Simulation summary

Q: What does r2SCAN give for a Zn atom (bonded to 4 O; 3.41 Å from the defect) at an O vacancy (charge 0; the missing O was bonded to 3 Ga; nearest metals Ga at 1.6 Å, Ga at 1.6 Å, Ga at 2.4 Å, Ga at 3.2 Å and Zn at 3.4 Å) in amorphous mixed oxide of indium, gallium and zinc in the atomic proportions 1:2:1 (remark: such values missed their lab check; a learned potential made the glass)?
A: The quadrupole coupling C_Q of ⁶⁷Zn is -14.2 MHz and the field-gradient asymmetry η is 0.73.

Task: estimate the r2SCAN+rVV10 result for polar orthorhombic (Pca21) Hf0.5Zr0.5O2 with Al on 6.25% of the cation sites, compensating vacancies on 1.56% of the O sites and uncompensated vacancies on 1.56% of the O sites (stress-free, one quasi-random Hf15Zr15Al2O62 cell, uniform polarization reversal through the tetragonal structure) (remark: not checked against measurements; the tetragonal structure is distorted).
Answer: switching barrier 62.9 meV per formula unit, energy of the reversed state relative to the start, with the dopants left in place 54.9 meV per formula unit and spontaneous polarization (half the charge switched along c) 49.9 μC/cm²